- RbCdCl3 [Pnma]: r²SCAN+rVV10 shifted to the HSE06 gap photon energy hν at the 1 per micron onset of direct absorption 5.31 eV, theoretical onset–gap separation (E_onset − E_gap) 0.19 eV, photon energy hν at the 10 per micron onset of direct absorption 5.98 eV, linear absorption coefficient (direct transitions, 589 nm) 0.00 per μm, limiting efficiency of a 0.5-micrometre-thick solar cell based on the direct absorption spectrum 0.0 %
- RbLiPbCl4 [#11]: r²SCAN shifted to the HSE06 gap+SOC photon energy hν at the 1 per micron onset of direct absorption 4.39 eV, theoretical onset–gap separation (E_onset − E_gap) 0.03 eV, photon energy hν at the 10 per micron onset of direct absorption 4.41 eV, linear absorption coefficient (direct transitions, 589 nm) 0.00 per μm, limiting efficiency of a 0.5-micrometre-thick solar cell based on the direct absorption spectrum 0.0 %
- K2W3O9(TeO3) [#14]: r²SCAN shifted to the HSE06 gap photon energy hν at the 1 per micron onset of direct absorption 3.96 eV, theoretical onset–gap separation (E_onset − E_gap) 0.14 eV, photon energy hν at the 10 per micron onset of direct absorption 4.73 eV, linear absorption coefficient (direct transitions, 589 nm) 0.00 per μm, limiting efficiency of a 0.5-micrometre-thick solar cell based on the direct absorption spectrum 0.0 %
- Pb2B5O9I [Pnn2]: r²SCAN shifted to the HSE06 gap photon energy hν at the 1 per micron onset of direct absorption 4.15 eV, theoretical onset–gap separation (E_onset − E_gap) 0.00 eV, photon energy hν at the 10 per micron onset of direct absorption 4.24 eV, linear absorption coefficient (direct transitions, 589 nm) 0.00 per μm, limiting efficiency of a 0.5-micrometre-thick solar cell based on the direct absorption spectrum 0.0 %
- Ba3Ga2Ge4O14 [#150]: r²SCAN shifted to the HSE06 gap photon energy hν at the 1 per micron onset of direct absorption 4.83 eV, theoretical onset–gap separation (E_onset − E_gap) 0.55 eV, photon energy hν at the 10 per micron onset of direct absorption 5.95 eV, linear absorption coefficient (direct transitions, 589 nm) 0.00 per μm, limiting efficiency of a 0.5-micrometre-thick solar cell based on the direct absorption spectrum 0.0 %
- CsBiCdCl6 [#149]: r²SCAN+rVV10 shifted to the HSE06 gap photon energy hν at the 1 per micron onset of direct absorption 5.11 eV, theoretical onset–gap separation (E_onset − E_gap) 0.05 eV, photon energy hν at the 10 per micron onset of direct absorption 5.18 eV, linear absorption coefficient (direct transitions, 589 nm) 0.00 per μm, limiting efficiency of a 0.5-micrometre-thick solar cell based on the direct absorption spectrum 0.0 %
- MgV2Cl6 [#12]: r²SCAN+U+rVV10 shifted to the HSE06 gap photon energy hν at the 1 per micron onset of direct absorption 4.50 eV, theoretical onset–gap separation (E_onset − E_gap) 0.14 eV, photon energy hν at the 10 per micron onset of direct absorption 5.62 eV, linear absorption coefficient (direct transitions, 589 nm) 0.00 per μm, limiting efficiency of a 0.5-micrometre-thick solar cell based on the direct absorption spectrum 0.0 %
- RbScSnI6 [#149]: r²SCAN+rVV10 shifted to the HSE06 gap photon energy hν at the 1 per micron onset of direct absorption 2.97 eV, theoretical onset–gap separation (E_onset − E_gap) 0.06 eV, photon energy hν at the 10 per micron onset of direct absorption 2.97 eV, linear absorption coefficient (direct transitions, 589 nm) 0.00 per μm, limiting efficiency of a 0.5-micrometre-thick solar cell based on the direct absorption spectrum 4.0 %
- sodium metaniobate (NaNbO3) [#33]: r²SCAN shifted to the HSE06 gap photon energy hν at the 1 per micron onset of direct absorption 4.26 eV, theoretical onset–gap separation (E_onset − E_gap) 0.38 eV, photon energy hν at the 10 per micron onset of direct absorption 4.54 eV, linear absorption coefficient (direct transitions, 589 nm) 0.00 per μm, limiting efficiency of a 0.5-micrometre-thick solar cell based on the direct absorption spectrum 0.0 %
- FrKAt2 [#166]: r²SCAN shifted to the HSE06 gap+SOC photon energy hν at the 1 per micron onset of direct absorption 2.96 eV, theoretical onset–gap separation (E_onset − E_gap) 0.03 eV, photon energy hν at the 10 per micron onset of direct absorption 4.29 eV, linear absorption coefficient (direct transitions, 589 nm) 0.00 per μm, limiting efficiency of a 0.5-micrometre-thick solar cell based on the direct absorption spectrum 4.9 %
- CsHIF [#8]: r²SCAN+rVV10 shifted to the HSE06 gap photon energy hν at the 1 per micron onset of direct absorption 5.40 eV, theoretical onset–gap separation (E_onset − E_gap) 0.12 eV, photon energy hν at the 10 per micron onset of direct absorption 6.12 eV, linear absorption coefficient (direct transitions, 589 nm) 0.00 per μm, limiting efficiency of a 0.5-micrometre-thick solar cell based on the direct absorption spectrum 0.0 %
- TlCuF3 [I4/mcm]: r²SCAN shifted to the HSE06 gap photon energy hν at the 1 per micron onset of direct absorption 3.74 eV, theoretical onset–gap separation (E_onset − E_gap) 0.09 eV, photon energy hν at the 10 per micron onset of direct absorption 3.77 eV, linear absorption coefficient (direct transitions, 589 nm) 0.00 per μm, limiting efficiency of a 0.5-micrometre-thick solar cell based on the direct absorption spectrum 0.4 %